Simulation summary

Formula  Case  Theory  Remark  ⁷⁷Se isotropic hyperfine constant a$_{iso}$ [MHz]  ⁷⁷Se dipolar hyperfine constant T (A∥ = A$_{iso}$ + 2T) [MHz]
Si  substitutional Se atom, charge +1, spin 1/2, about Td symmetry, nucleus: Se with 4 Si at 2.51 to 2.54 Å, part of the defect, 2.51 Å from the atom with the most spin  r2SCAN on HSE06 geometries  the isotropic part lacks core polarization; in a test radical the isotropic part was over 25% off the all-electron value  1686  0.00